Computed values

compound  symmetry  case  functional  remark  surface energy [J/m²]
(11-20) Ti2RhNiSb2 surface  R3m  10.5 Å thick layer  PBEsol  -  1.40
(10-10) La3NiSn surface  P6_3/mmc  19.2 Å thick layer  r²SCAN  -  0.61
(001) Pu surface  Fddd  10.5 Å thick layer  r²SCAN  -  2.47
(111) Ca2Rh6B surface  Fm-3m  18.7 Å thick layer  r²SCAN  -  1.61
(100) HfS surface  I4_1md  11.8 Å thick layer  PBEsol  -  1.88
(010) InGaNAs surface  Cm  3.7 Å thick layer  PBEsol  -  0.27
Ta5Ru6Pt  Immm  (001) surface, 19.0 Å film  SevenNet-l3i5 (machine-learned potential)  -  2.26
(100) HfGeTe surface  P4/nmm  3.8 Å thick layer  SevenNet-l3i5 (machine-learned potential)  -  0.62
(001) GaAlP2 surface  P2/m  19.4 Å thick layer  r²SCAN+D3(BJ)-ATM  -  0.51
Pd3Au  I4/mmm  (100) surface, 5.9 Å film  HSE06  doubtful: it includes the strain energy of another functional's geometry  1.40
Ti3In2Se6  C2/m  (010) surface, 5.3 Å film  HSE06  doubtful: it includes the strain energy of another functional's geometry  0.44
(010) CuHgSI surface  Pna2_1  12.5 Å thick layer  r²SCAN  -  0.26
Nb3Al2  P4/mbm  (100) surface, 10.4 Å film  AM05  doubtful: it includes the strain energy of another functional's geometry  2.74
Y3RhNi  P21/m  (010) surface, 7.9 Å film  PET-OMat-S (machine-learned potential)  -  1.01
Ag2In2GeO6  C2/m  (110) surface, 9.4 Å film  r²SCAN+D3(BJ)-ATM  -  1.22
(010) V3Cu surface  Cmmm  9.7 Å thick layer  r²SCAN+D3(BJ)  -  3.05
Ti5Nb  Amm2  (010) surface, 8.2 Å film  r²SCAN  -  1.96
(100) GaAl4PSb4 surface  Imm2  4.3 Å thick layer  WC  doubtful: it includes the strain energy of another functional's geometry  0.56
Ga2PSb  I-42d  (110) surface, 4.1 Å film  PET-OMat-S (machine-learned potential)  -  0.43
(010) Ru3NiAl6 surface  Amm2  6.5 Å thick layer  MACE-MPA-0 (machine-learned potential)  -  1.62
Ag2Te3  Immm  (010) surface, 8.7 Å film  HSE06  doubtful: it includes the strain energy of another functional's geometry  0.37
(0001) V3C2 surface  R-3c  9.1 Å thick layer  rev-vdW-DF2  doubtful: it includes the strain energy of another functional's geometry  3.69
Mg3Se2Te  Cc  (010) surface, 19.4 Å film  PBEsol  -  0.42
(110) Ag3Cu2 surface  I4/mmm  5.9 Å thick layer  LDA  doubtful: it includes the strain energy of another functional's geometry  1.44
(100) Sc5Bi surface  Cmmm  6.7 Å thick layer  r²SCAN  -  1.06
(100) CoTi2Ge2 surface  P4/mbm  9.1 Å thick layer  SOGGA  doubtful: it includes the strain energy of another functional's geometry  2.20
(11-20) MgCo4Ga3 surface  R-3m  10.1 Å thick layer  PET-OMat-S (machine-learned potential)  -  1.53
(110) SrRhZn surface  Pnma  7.7 Å thick layer  HSEsol+SOC  doubtful: it includes the strain energy of another functional's geometry  0.98
(001) FeCo3Ge surface  Cmcm  5.9 Å thick layer  PET-OMat-S (machine-learned potential)  -  1.77
Zr2ZnIn  Pmmm  (110) surface, 7.4 Å film  vdW-DF2  doubtful: it includes the strain energy of another functional's geometry  1.09
(100) LuScO3 surface  Pnma  8.4 Å thick layer  PBEsol  -  1.41
Sc3AgAl3Ge2  P-62m  (10-10) surface, 5.8 Å film  HSE06  doubtful: it includes the strain energy of another functional's geometry  1.19